According to HSE06 hybrid DFT, Ta_Zr in AgPtZrMg in F-43m (1 of 8 replaced) has a mean density of states in a window of roughly ±0.4 eV centred on E_F of 0.510 states/eV per atom.
According to r2SCAN meta-GGA, Sn_Ge in copper germanium telluride (Cu2GeTe3) in Cm (1 of 5 replaced) has a mean density of states in a window of roughly ±0.4 eV centred on E_F of 0.192 states/eV per atom.
At the r2SCAN+D3(BJ) level, In substituting for Pd (site 2 of 3) in Sr2CaPd4Sb3 in C222 (1 in 12) shows a mean density of states in a window of roughly ±0.4 eV centred on E_F of 0.381 states/eV per atom.
At the r2SCAN+D3(BJ)-ATM level, neutral V_Ag in AgPdSc2 in P4/mmm (cell size N_atoms = 32) shows a mean density of states in a window of roughly ±0.4 eV centred on E_F of 0.766 states/eV per atom.